When a neutral P-on-As antisite (next to 2 Al and 2 Ga) in Ga4Al3P4As3 (#8) (42-atom cell) is calculated with HSE, the mean radial displacement of the defect's first coordination shell (positive outward) is -0.063 Å and the maximum host-atom displacement is 0.063 Å. We ran r²SCAN on a neutral As vacancy in La8As3P3N (#166) (30-atom cell) and found that its mean radial displacement of the defect's first coordination shell (positive outward) is 0.064 Å and its maximum host-atom displacement is 0.448 Å. We ran r2SCAN+D3(BJ) on a neutral S vacancy (site 2 of 3) in In2Ga2S3Se (#160) (32-atom cell) and found that its mean radial displacement of the defect's first coordination shell (positive outward) is -0.250 Å and its maximum host-atom displacement is 0.251 Å. When a neutral S vacancy in AuAlS2 (#84) (32-atom cell) is calculated with r²SCAN, the mean radial displacement of the defect's first coordination shell (positive outward) is -0.199 Å and the maximum host-atom displacement is 0.748 Å. When a neutral In-on-Al antisite (site 2 of 5) in In2Al5AsSb6 (#44) (28-atom cell) is calculated with HSE, the mean radial displacement of the defect's first coordination shell (positive outward) is 0.115 Å and the maximum host-atom displacement is 0.117 Å. We ran r²SCAN on a neutral Cd vacancy (site 1 of 2) in ordered Cd0.4Zn0.6S (#8) (30-atom cell) and found that its mean radial displacement of the defect's first coordination shell (positive outward) is -0.130 Å and its maximum host-atom displacement is 0.218 Å. When a neutral Cu-on-Zr antisite in Zr4CuGa (I422) (24-atom cell) is calculated with r²SCAN, the mean radial displacement of the defect's first coordination shell (positive outward) is -0.017 Å and the maximum host-atom displacement is 0.113 Å. We ran GGA-PBEsol on a neutral B vacancy (site 1 of 2) in InB4Sb5 (#8) (30-atom cell) and found that its mean radial displacement of the defect's first coordination shell (positive outward) is -0.106 Å and its maximum host-atom displacement is 0.397 Å.